{"formula": "ferroelectric o-phase (Pca21) ZrO2 (001) layer between two grounded W (110) contacts", "case": "8 cation planes thick, bcc W strained to fit the film, abrupt single-domain model, polarization counted from cubic fluorite, with 1 O removed for each outermost cation at its top interface, polarized toward the top interface", "xc": "r²SCAN+rVV10", "remark": "not checked against measurements", "change in electron barrier height at the top interface relative to the stoichiometric interface [eV]": -1.44}
{"formula": "single Al adatom at a triangular-microfacet step edge (B step) on the (111) face of Ir", "xc": "RPBE", "remark": "the same calculation in r2SCAN+rVV10 missed its lab check on barriers", "hop barrier on the terrace at the top of the step [eV]": 0.244, "step-edge diffusion barrier (hopping along the step's foot) [eV]": 0.246, "step-descent barrier by hopping, from the upper step edge [eV]": 0.282, "ESB for a descending hop (descent transition state relative to terrace transition state) [eV]": 0.040, "step-down diffusion barrier via atomic exchange, relative to the upper-edge site [eV]": 0.660, "saddle-point energy for step descent by exchange relative to the terrace-diffusion saddle point [eV]": 0.418}
{"formula": "monoclinic ZrO2", "sg": "P21/c", "case": "Al on Zr's site next to Sr on Zr's site, charge -3", "xc": "DFT-r2SCAN", "remark": "such values missed their lab check", "O 1s XPS binding energy shift from the pristine host (initial-state approximation, one atom 4.4 Å away from the defect center) [eV]": -0.86}
{"formula": "single Ni interstitial in densified amorphous SiO2", "case": "charge state q = 0, lowest-energy site per supercell, averaged over supercells", "xc": "PBEsol on r²SCAN geometries", "remark": "not checked against measurements; the glass is a bond-switching model; this method may prefer other sites", "E_sol vs. bulk Ni [eV]": 3.31, "solution energy relative to an isolated Ni atom [eV]": -2.15}
{"formula": "α-Al2O3", "sg": "R-3c", "case": "Nb on Al's site, net spin 2 μB at charge 0 and 3 μB at charge -1", "xc": "DD-r²SCAN", "remark": "such values missed their lab check", "photoluminescence linewidth at 0 K for recombination of a conduction-band electron with the defect in charge state 0 [eV]": 0.74, "free-to-bound emission linewidth at 0 K (hole capture in charge state -1) [eV]": 0.76}
{"formula": "rutile GeO2 (P42/mnm) with Ti on 4.17% of the Ge sites (1.5×10²¹ cm⁻³)", "case": "periodic array of neutral dopants, at the undoped r2SCAN lattice, no spin-orbit coupling", "xc": "HSE06 on r²SCAN geometries", "remark": "not checked against measurements", "number of free carriers per dopant atom in the host bands": 0.00, "calculated host E_g without dopants [eV]": 3.720, "calculated E_g between filled and empty bands (doped supercell, sampled k-points) [eV]": 3.909}
{"formula": "MgZnSe2 (magnesium zinc selenide)", "sg": "P-4m2, no. 115", "case": "bismuth on the magnesium site, ordered alloy", "xc": "r²SCAN+rVV10 with HSE06 band edges + a polaron self-interaction correction", "remark": "such peaks were too low in GaN", "emission peak energy for radiative hole capture in charge state 0 [eV]": 1.31}
{"formula": "CH2CHCH* → CHCHCH* + H* step on a η2-CuAl(001) slab with Al/Cu termination, Miller indices referred to axes b < c < a", "xc": "rev-vdW-DF2", "remark": "not checked against measurements", "ΔE_rxn (species adsorbed separately) [eV]": 0.33}
{"formula": "alpha-quartz silica", "case": "magnesium–fluorine complex (Mg_{Si}–F_{O}), lowest-energy structure taken separately for each charge", "xc": "DFT-HSE06", "remark": "not checked against measurements", "variation in defect formation energy with Fermi level at the top of the valence band, charge state -1, isotropic volume change of -1.5% [meV]": 58, "variation in defect formation energy with Fermi level at the top of the valence band, charge state -1, isotropic volume change of +1.5% [meV]": -60, "ΔE_form (-2% biaxial strain, (001) plane, q = -1, E_F at VBM) [meV]": 167, "ΔE_form (+2% biaxial strain, (001) plane, q = -1, E_F at VBM) [meV]": -196, "formation energy at -1% strain under [100] uniaxial stress relative to the unstrained crystal, charge state -1, energetically most favourable orientation, Fermi level at the valence band maximum [meV]": 4, "formation energy at +1% strain under [100] uniaxial stress relative to the unstrained crystal, charge state -1, energetically most favourable orientation, Fermi level at the valence band maximum [meV]": -76}
{"formula": "indium phosphide", "sg": "F-43m, no. 216", "case": "ordered alloy with B on 1 of 8 In sites, electrically neutral F-43m cell of In7BP8, shear loading along [11-2] on (111), fully relaxed apart from the imposed shear", "xc": "RPBE", "true shear stress at a shear strain of 1.4% [GPa]": 0.36, "true shear stress at a shear strain of 3.5% [GPa]": 0.87, "true shear stress at a shear strain of 7% [GPa]": 1.65, "true shear stress at a shear strain of 10.5% [GPa]": 2.30, "true shear stress at a shear strain of 14% [GPa]": 2.83, "true shear stress at a shear strain of 17.5% [GPa]": 3.25}
{"formula": "β-Ga2O3", "sg": "C2/m", "case": "Re on Ga's site, charge +3, spin 1/2, on the Ga site with 6 O at a mean 2.00 Å, about Cs symmetry, nucleus: Ga with 4 O at 1.80 to 1.99 Å, 3.44 Å from the atom with the most spin", "xc": "PBEsol on HSE06 geometries", "remark": "the isotropic part lacks core polarization", "Fermi contact term for ⁶⁹Ga [MHz]": 6.18, "dipolar hyperfine coupling T(⁶⁹Ga) (A∥ = A_iso + 2T) [MHz]": 0.39}
{"formula": "clean CoSi2(111) with the surface stacking sequence Si/Co/Si", "case": "surface Si atom (bonded to 4 Co and 2 Si, and to Nb of the adsorbate; 1.6 Å below the adsorbate-free surface's top heavy atom) beside reacted NbCl5 (split into Cl3Nb (on Co and Si) and 2 × Cl (on Si)), adsorption density 0.91 nm⁻²", "xc": "r²SCAN ΔSCF on r²SCAN+rVV10 geometries", "remark": "its lab check passed, but had no case like this; other products may be lower", "BE(Si 2p3/2) relative to the Fermi edge with single-line experimental calibration [eV]": 99.32, "ΔE_B(Si 2p3/2) relative to the substrate line [eV]": -0.07, "initial-state contribution to the Si 2p3/2 core-level shift relative to the substrate peak [eV]": 0.00, "Si 2p3/2 final-state shift vs. the substrate line [eV]": -0.07}
{"formula": "O_i point defect near the interface of a-HfO2 on a-Al2O3", "case": "d = 0.9 Å from interface 2 into a-Al2O3, bonding: 2 O (q = +2), 2 Al + 2 Hf (q = -2)", "xc": "DFT-HSE06", "remark": "one site in one model; a metastable level; the glass itself may hold the carrier; the defect moves or rebonds away from this site; not converged with the cell's size; its depth differs with its charge; this method missed its lab check", "thermodynamic transition level ε(+1/0) relative to the valence band maximum of amorphous HfO2 [eV]": 0.45, "(+1/0) charge transition level below the CBM of amorphous HfO2 [eV]": 5.10, "thermodynamic transition level ε(+1/0) relative to the valence band maximum of amorphous Al2O3 [eV]": 0.25, "(+1/0) charge transition level below the CBM of amorphous Al2O3 [eV]": 5.19}
{"formula": "amorphous In-Zn oxide (In:Zn = 1:5)", "case": "O atom (bonded to 4 Zn; 2.27 Å from the defect) at interstitial H (charge +1; as a hydroxyl; nearest metals Zn at 2.4 Å, Zn at 2.4 Å, Zn at 2.6 Å, Zn at 2.6 Å and In at 2.7 Å)", "xc": "LAK on r²SCAN geometries", "remark": "such values missed their lab check; a learned potential made the glass", "¹⁷O quadrupolar coupling constant C_Q [MHz]": 2.20}
{"formula": "solid Pb(C13H22NS2)2 (C13H22NS2 has SMILES S=C([S-])N(C1CCCCC1)C1CCCCC1)", "case": "molecular crystal, SG P21/c, 4 f.u./primitive cell", "xc": "r²SCAN-D4//rev-vdW-DF2", "remark": "the same calculation in rev-vdW-DF2 missed its lab check on differences between like compounds", "electronic sublimation energy (no vibrational corrections) [kJ mol⁻¹]": 193.0, "subl. enthalpy (298 K, ΔE_static − 2RT approximation) [kJ mol⁻¹]": 188.0, "static sublimation energy (D4 dispersion term only) [kJ mol⁻¹]": 125.7}
{"formula": "the gas-phase protolysis Rh(NH2)Cl2 + NH3 → Rh(NH2)2Cl + HCl", "xc": "collision-limit rate theory on r²SCAN-D4//ωB97X-D3(BJ)", "remark": "the same calculation in ωB97M-V missed its lab check on rates; no saddle was found, and the real rate may be far lower; needs a change of spin, so may be far slower; the pair may be trapped as a complex; a second search found a slower path, over a saddle", "upper bound on log10(k_∞/cm³ molecule⁻¹ s⁻¹) on the singlet surface at 100 °C": -14.6, "upper bound on log10(k_∞/cm³ molecule⁻¹ s⁻¹) on the singlet surface at 200 °C": -13.6, "upper bound on log10(k_∞/cm³ molecule⁻¹ s⁻¹) on the singlet surface at 300 °C": -13.0, "upper bound on log10(k_∞/cm³ molecule⁻¹ s⁻¹) on the singlet surface at 400 °C": -12.5}
{"formula": "amorphous In-Ga-Zn oxide (In:Ga:Zn = 1:2:1)", "case": "O atom (bonded to 2 Ga and 1 Zn; 3.83 Å from the defect) at interstitial H (charge +1; as a hydroxyl; nearest metals Ga at 2.5 Å, In at 2.7 Å, In at 3.0 Å, Zn at 3.0 Å and Ga at 3.1 Å)", "xc": "DFT-r2SCAN", "remark": "not checked against measurements; a learned potential made the glass; without the cell's charged background, about 0.2 eV higher per unit of positive charge; with the core hole its sign may differ", "initial-state O 1s core-level shift (CLS) from the mean O binding energy in the defect-free film [eV]": 0.14, "initial-state ΔBE(O 1s) vs. the same atom without the defect [eV]": 0.47}
{"formula": "a-InGaO (In:Ga = 1:2)", "case": "O atom (bonded to 2 In and 1 Ga; 2.18 Å from the defect) at an O vacancy with one H 4.3 Å away (charge +1; as H on metal; the missing O was bonded to 1 In and 2 Ga; the metals nearest to the vacant site are Ga at 1.9 Å, In at 2.0 Å, Ga at 2.3 Å, In at 2.9 Å and Ga at 3.5 Å)", "xc": "DFT-r2SCAN", "remark": "not checked against measurements; a learned potential made the glass; without the cell's charged background, about 0.2 eV higher per unit of positive charge; with the core hole its sign may differ", "initial-state O 1s core-level shift (CLS) from the mean O binding energy in the defect-free film [eV]": 0.12, "initial-state ΔBE(O 1s) vs. the same atom without the defect [eV]": 0.45}
{"formula": "CH3O on Mo(110) with 1.8 preadsorbed CH2CHCHCH2 per nm²", "case": "cell cross-section 1.12 nm^2", "xc": "rev-vdW-DF2", "remark": "the layer has a lower arrangement that the search missed", "shortest O–Mo bond length between adsorbate and surface [Å]": 2.13, "r(C–H) within the adsorbate [Å]": 1.10, "r(C–O) within the adsorbate [Å]": 1.44}
{"formula": "a bilayer of GaSe-type GaInS2 (S-Ga-In-S from the bottom) on HfSe2 midway between AbC AbbA and AbC BccB stacking", "case": "sites lettered from the bottom, anions in capitals, strained to a common lattice", "xc": "HSE06-D3(BJ) on r²SCAN+rVV10 geometries", "remark": "not checked against measurements; sensitive to the layer spacing, which this method didn't relax", "energy relative to AbC AbbA stacking [meV per unit cell]": 34.73}
{"formula": "V_O–NH complex near the Al2O3/Si(001) interface", "case": "0.2 Å deep in a-Al2O3 from interface 1 (top (001) surface of Si)", "xc": "DFT-HSE06", "remark": "one site in one model; not checked against measurements", "free-radical NH binding energy (positive for binding), total charge 0 unchanged [eV]": 5.33, "binding energy (positive if bound) relative to a free NH radical, Fermi level at the VBM of Si [eV]": 5.33, "E_b relative to an isolated NH radical (positive if bound), E_F at midgap of Si [eV]": 5.33, "binding energy (positive if bound) relative to a free NH radical, Fermi level at the CBM of Si [eV]": 5.33}
{"formula": "amorphous ZrO2 on an amorphous SiO2 substrate", "case": "Zr atom (bonded to 7 O at 2.01 to 2.60 Å; 3.0 Å from the defect's centre; 0.8 Å into the amorphous ZrO2 from the interface) at an O vacancy (charge 0; 2.8 Å into the amorphous ZrO2 from the interface) in a stack", "xc": "PBEsol ΔSCF on HSE06 geometries", "remark": "atoms' shifts narrowly missed their lab check; one small model of the interface; includes a wider rearrangement of the stack; atoms move off their sites", "Zr 3d core-level shift relative to the same atom in the defect-free structure [eV]": -1.48, "initial-state contribution to the Zr 3d core-level shift relative to the same atom without the defect [eV]": -0.51, "Zr 3d chemical shift due to final-state effects, relative to the same atom in the defect-free system [eV]": -0.97}
{"formula": "the gas-phase protolysis Si(CH3)3(N(CH3)2) + CH3CH2OH → Si(CH3)2(N(CH3)2)(OCH2CH3) + CH4", "xc": "transition-state theory with Eckart tunneling on PW6B95-D3(BJ)//ωB97X-D3(BJ)", "remark": "the same calculation in ωB97M-V missed its lab check on rates", "log10(k_∞/cm³ molecule⁻¹ s⁻¹) at 100 °C": -40.3, "log10(k_∞/cm³ molecule⁻¹ s⁻¹) at 200 °C": -35.2, "log10(k_∞/cm³ molecule⁻¹ s⁻¹) at 300 °C": -31.8, "log10(k_∞/cm³ molecule⁻¹ s⁻¹) at 400 °C": -29.3}
{"formula": "clean Pd(111)", "case": "Cl atom (in Cl4W; bonded to W, and to Pd of the surface; one of 3 alike) of the adsorbed product of the step WCl5 → WCl4* + Cl*, adsorption density 0.95 nm⁻²", "xc": "r²SCAN ΔSCF on r²SCAN+rVV10 geometries", "remark": "its lab check passed, but had no case like this; the product may have lower forms", "BE(Cl 2p3/2) relative to the Fermi edge with single-line experimental calibration [eV]": 198.16}
{"formula": "4H-silicon carbide", "case": "nitrogen–aluminum complex (N_{C}–Al_{Si}), 4H polytype, charge 0, on the Si site with 4 C at 1.88 to 1.89 Å and the C site with 4 Si at 1.88 to 1.90 Å, atom: Al with 3 C at 1.96 to 1.97 Å and 1 N at 2.00 Å, part of the defect", "xc": "PBEsol ΔSCF on r²SCAN geometries", "remark": "such values missed their lab check, which had only other elements", "Al 2p XPS chemical shift vs. Al on the Si site (q = -1) [eV]": 1.02}
{"formula": "the gas-phase protolysis Ta(CH3)3Cl2 + N2H4 → Ta(NH2NH)(CH3)3Cl + HCl", "xc": "r²SCAN-D4//ωB97X-D3(BJ)", "remark": "the same calculation in ωB97M-V missed its lab check on transition metals' reaction enthalpies", "enthalpy change from reactants to products at 298 K [kJ mol⁻¹]": 15.3}
{"formula": "CH3CHI/Ru(0001) precovered with p-cymene at a density of 0.6 nm⁻²", "case": "1.59 nm² cell, cymene: p-cymene", "xc": "rev-vdW-DF2", "net QTAIM charge on the adsorbate [e]": -0.07, "work function shift upon adsorption [eV]": -0.11, "upper end of the adsorbate's harmonic vibrational spectrum [cm⁻¹]": 3027}
{"formula": "O-covered Au(111) at a coverage of 1.1 O atoms/nm², starting from the clean surface", "case": "reaction H2O(g) → O(surface) + H2(g), 0.87 nm^2 surface supercell", "xc": "rev-vdW-DF2//r²SCAN+rVV10", "remark": "r2SCAN+rVV10 missed its lab check", "ΔE_r averaged over coverage from 0 to this value [eV]": 2.29}
{"formula": "a-InZnO (In:Zn = 5:1)", "case": "In atom (bonded to 6 O; 2.56 Å from the defect) at interstitial H (charge -1; as a hydroxyl; nearest metals Zn at 2.4 Å, In at 2.6 Å, In at 2.6 Å, In at 2.7 Å and In at 2.9 Å)", "xc": "DFT-r2SCAN", "remark": "such values missed their lab check, which had only other elements; a learned potential made the glass; metals trap two of the electrons, and in HSE06 such forms are almost never as stable as charge +1; includes a lasting rearrangement of the glass", "¹¹⁵In C_Q [MHz]": 242, "quadrupolar asymmetry": 0.73}
{"formula": "hafnon (hafnium silicate)", "case": "nitrogen on the oxygen site, spin state with total moment 1 μB for defect charge +4 and 2 μB for defect charge +3", "xc": "HISS", "remark": "it has rearranged away from the named sites; the same atoms are lower as another defect; one charge is never the lowest (negative U); the spin is unsure; one vibration describes it poorly; such values missed their lab check", "1D effective phonon energy ħΩ, charge +4, +4/+3 CCD [meV]": 63, "HR factor, q = +3, starting at the q = +4 geometry": 8.0, "1D effective phonon energy ħΩ, charge +3, +4/+3 CCD [meV]": 55, "photoluminescence linewidth at 0 K for recombination of a conduction-band electron with the defect in charge state +4 [eV]": 0.42}
{"formula": "amorphous In-Ga-Zn-O (In:Ga:Zn = 5:1:3)", "case": "Ga atom (with a share of the trapped electrons; neighbours O at 1.81, 1.86 and 1.89 Å; nearest metal In at 2.66 Å; 2.52 Å from the defect) at an O vacancy holding one H (charge -1; as H on metal; the missing O was bonded to 1 In, 1 Ga and 1 Zn; nearest metals Zn at 1.5 Å, In at 2.1 Å, Ga at 2.5 Å, Zn at 3.3 Å and Zn at 3.4 Å)", "xc": "DFT-r2SCAN", "remark": "not checked against measurements; a learned potential made the glass; it may ionize in a larger cell; metals trap two of the electrons, and in HSE06 such forms are almost never as stable as charge +1; without the cell's charged background, about 0.2 eV higher per unit of positive charge; with the core hole its sign may differ", "initial-state Ga 1s core-level shift (CLS) from the mean Ga binding energy in the defect-free film [eV]": -0.16, "initial-state ΔBE(Ga 1s) vs. the same atom without the defect [eV]": 0.27}
{"formula": "amorphous Al2O3 on an amorphous InGaZnO4 substrate", "case": "added F atom (bonded to 1 Ga at 1.93 Å and 1 Zn at 2.11 Å with an angle of 117°; 2.6 Å into the amorphous InGaZnO4 from the interface) at Sn on Ga's site with added F (charge 0; 2.8 Å into the amorphous InGaZnO4 from the interface) in a stack", "xc": "r²SCAN ΔSCF on HSE06 geometries", "remark": "atoms' shifts narrowly missed their lab check; one small model of the interface; includes a wider rearrangement of the stack", "F 1s core-level binding energy referenced to the a-InGaZnO4 VBM (calibrated against one experimental line) [eV]": 682.33}